Calculated properties

formula  case  theory  remark  result
surface reaction cyclo[CH(SiH)CHCHCHCH]* → cyclo[CH(Si)CHCHCHCH]* + H* over the Si-terminated (110) plane of Mo3Si  -  rev-vdW-DF2  -  r(Si···H) of the scissile bond in the transition structure 2.39 Å; rigid-slab imaginary frequency at the first-order saddle point, given as a positive number 429 cm⁻¹; net QTAIM charge on the adsorbate in the transition state -0.27 e; ZPE difference between transition state and initial state -0.07 eV
the reaction SiH2Br* → SiHBr* + H* on Si-terminated tetragonal WSi2(112)  -  rev-vdW-DF2  the surface itself rearranges  r(Si···H) of the scissile bond in the transition structure 1.61 Å; rigid-slab imaginary frequency at the first-order saddle point, given as a positive number 60 cm⁻¹; net QTAIM charge on the adsorbate in the transition state -0.21 e; ZPE difference between transition state and initial state -0.06 eV
SiH2CH3(a) → SiHCH3(a) + H(a) on the Si-terminated (111) face of NiSi2  -  rev-vdW-DF2  -  r(Si···H) of the scissile bond in the transition structure 1.58 Å; rigid-slab imaginary frequency at the first-order saddle point, given as a positive number 184 cm⁻¹; net QTAIM charge on the adsorbate in the transition state 0.07 e; ZPE difference between transition state and initial state -0.05 eV
surface reaction SiH2Br_ads → SiHBr_ads + H_ads on single-crystal Mo(321)  -  rev-vdW-DF2  the saddle has no imaginary mode on a rigid slab  r(Si···H) of the scissile bond in the transition structure 1.66 Å; net QTAIM charge on the adsorbate in the transition state -0.67 e; ZPE difference between transition state and initial state -0.01 eV
Si3H8* dissociation to SiH3SiHSiH3* + H* on Ni-terminated δ-Ni2Si(100) (cell axes ordered b < a < c)  -  rev-vdW-DF2  the barrier may be too low, as DFT didn't follow the whole path; it probably has a faster way to split  r(Si···H) of the scissile bond in the transition structure 2.59 Å; rigid-slab imaginary frequency at the first-order saddle point, given as a positive number 331 cm⁻¹; net QTAIM charge on the adsorbate in the transition state -0.06 e; ZPE difference between transition state and initial state -0.06 eV
elementary step SiH2CH3* → SiHCH3* + H* on the Ru/Si-terminated (110) surface of RuSi in the CsCl structure type  -  rev-vdW-DF2  -  r(Si···H) of the scissile bond in the transition structure 3.38 Å; rigid-slab imaginary frequency at the first-order saddle point, given as a positive number 487 cm⁻¹; net QTAIM charge on the adsorbate in the transition state 0.17 e; ZPE difference between transition state and initial state -0.11 eV
SiH2F2(ads) → SiHF2(ads) + H(ads) on C54-TiSi2(131) (Si/Ti termination, a < b < c)  -  rev-vdW-DF2  -  r(Si···H) of the scissile bond in the transition structure 1.90 Å; rigid-slab imaginary frequency at the first-order saddle point, given as a positive number 269 cm⁻¹; net QTAIM charge on the adsorbate in the transition state -0.85 e; ZPE difference between transition state and initial state -0.08 eV
SiH3OC(CH3)(CHC(CH3)(O))(a) → SiH2OC(CH3)(CHC(CH3)(O))(a) + H(a) on rhodium(211)  -  rev-vdW-DF2  it probably has a faster way to split; the saddle is mainly another motion than the bond's breaking  r(Si···H) of the scissile bond in the transition structure 1.52 Å; rigid-slab imaginary frequency at the first-order saddle point, given as a positive number 71 cm⁻¹; net QTAIM charge on the adsorbate in the transition state -0.29 e; ZPE difference between transition state and initial state -0.04 eV
SiHCl2(a) → SiCl2(a) + H(a) on the Si-terminated (110) face of Mo5Si3  -  rev-vdW-DF2  -  r(Si···H) of the scissile bond in the transition structure 2.79 Å; rigid-slab imaginary frequency at the first-order saddle point, given as a positive number 629 cm⁻¹; net QTAIM charge on the adsorbate in the transition state -0.81 e; ZPE difference between transition state and initial state -0.06 eV
reaction between adsorbed SiH4 and one chlorine adatom giving surface-bound SiH3 and HCl on the Si-terminated (011) face of MnP-structured RhSi (axes chosen so that b < a < c)  -  rev-vdW-DF2  -  r(Si···H) of the scissile bond in the transition structure 1.95 Å; H-Cl bond length in the transition state (forming bond) 1.61 Å; rigid-slab imaginary frequency at the first-order saddle point, given as a positive number 856 cm⁻¹; net QTAIM charge on the adsorbate in the transition state -0.31 e; ZPE difference between transition state and initial state -0.11 eV
H abstraction from Si2H6* forming SiH3SiH2* and H* on Ru(0001) functionalized with 1.9 acac per nm²  1.59 nm² cell, acac: acetylacetonate  rev-vdW-DF2  -  r(Si···H) of the scissile bond in the transition structure 2.18 Å; rigid-slab imaginary frequency at the first-order saddle point, given as a positive number 272 cm⁻¹; net QTAIM charge on the adsorbate in the transition state 0.54 e; ZPE difference between transition state and initial state -0.03 eV
SiH2Br2(a) → SiHBr2(a) + H(a) on the Si-terminated (10-12) face of TaSi2  -  rev-vdW-DF2  it probably has a faster way to split  r(Si···H) of the scissile bond in the transition structure 1.99 Å; rigid-slab imaginary frequency at the first-order saddle point, given as a positive number 379 cm⁻¹; net QTAIM charge on the adsorbate in the transition state -0.75 e; ZPE difference between transition state and initial state -0.05 eV
bond-breaking step that turns adsorbed SiH3CH2CHCH2 into adsorbed SiH2CH2CHCH2 plus hydrogen adatom on Ni/Si-terminated NiSi(111)  -  rev-vdW-DF2  -  r(Si···H) of the scissile bond in the transition structure 1.64 Å; rigid-slab imaginary frequency at the first-order saddle point, given as a positive number 61 cm⁻¹; net QTAIM charge on the adsorbate in the transition state -1.14 e; ZPE difference between transition state and initial state -0.01 eV
SiHCl3(a) → SiCl3(a) + H(a) on the Si-terminated (111) face of CoSi2  -  rev-vdW-DF2  -  r(Si···H) of the scissile bond in the transition structure 1.65 Å; rigid-slab imaginary frequency at the first-order saddle point, given as a positive number 365 cm⁻¹; net QTAIM charge on the adsorbate in the transition state -0.19 e; ZPE difference between transition state and initial state -0.09 eV
reaction Si3H8* + I* → SiH3SiH2SiH2* + HI* on Si-terminated ZrSi2(021) (axes c < a < b)  -  rev-vdW-DF2  the barrier may be too low, as DFT didn't follow the whole path  r(Si···H) of the scissile bond in the transition structure 2.45 Å; H-I bond length in the transition state (forming bond) 1.79 Å; rigid-slab imaginary frequency at the first-order saddle point, given as a positive number 145 cm⁻¹; net QTAIM charge on the adsorbate in the transition state -0.39 e; ZPE difference between transition state and initial state -0.11 eV
the reaction SiH4* → SiH3* + H* on Si-terminated tetragonal MoSi2(112) precovered with 12.1 O per nm²  1.24 nm² cell  rev-vdW-DF2  the layer has a lower arrangement that the search missed; the barrier may be too high, as the path starts above the reactants' lowest state; the surface itself rearranges; the layer rearranges into a higher form than its reference, and a lower one may exist; may include a further rebuilding of the surface  r(Si···H) of the scissile bond in the transition structure 1.96 Å; rigid-slab imaginary frequency at the first-order saddle point, given as a positive number 913 cm⁻¹; net QTAIM charge on the adsorbate in the transition state -0.31 e; ZPE difference between transition state and initial state -0.05 eV